Simulation summary

Sc2Ca2O5 (space group Pbam), interstitial hydrogen atom (H_i) by derived from the study of a defect (r2SCAN, against HSE06's band edges), and from the study of self-trapping (r2SCAN, with the carrier's self-interaction removed) -> hole-to-proton replacement energy -1.29 eV
Li2Ga2TiGeO8 (space group P2221) by derived from the study of a defect (r2SCAN, against HSE06's band edges), and from the study of self-trapping (r2SCAN, with the carrier's self-interaction removed) -> hole-to-proton replacement energy -1.38 eV
CaGe2O5 (space group P-1) by derived from the study of a defect (r2SCAN, against HSE06's band edges), and from the study of self-trapping (r2SCAN, with the carrier's self-interaction removed) -> hole-to-proton replacement energy -1.17 eV
BaTi2O5 (barium dititanate) (space group C2) by derived from the study of a defect (r2SCAN, against HSE06's band edges), and from the study of self-trapping (r2SCAN, with the carrier's self-interaction removed) -> hole-to-proton replacement energy -1.41 eV